When randomly placed Br atoms on Cu sites in Cu in Fm-3m (5.8 per 100 lattice sites) is calculated with DFT (PBEsol), the DOS at E$_{F}$ is 0.29 states/(eV atom). We ran DFT (PBEsol) on randomly distributed substitutional F on Mo sites in Mo$_{3}$Si (molybdenum silicide) in No. 223 (concentration 8% on the molybdenum sublattice, 6.2 per 100 sites overall) (remark: many defects may have changed form on relaxing) and found that its DOS at E$_{F}$ is 0.52 states/(eV atom). We ran PBEsol on rescaled r²SCAN geometries on a free-standing (100) nanofilm (thickness 1.12 nm) of PdSi (palladium silicide) in No. 62 (16 atomic planes, both surfaces ending in Si 0.97 Å above the adjacent Pd plane as cut) and found that its DOS at E$_{F}$ is 0.335 states/(eV atom). We ran PBEsol on rescaled r²SCAN geometries on a free-standing (110) nanofilm (thickness 4.09 nm) of WSi$_{2}$ (tungsten silicide) in No. 139 (number of atomic layers N = 18) and found that its DOS at E$_{F}$ is 0.209 states/(eV atom).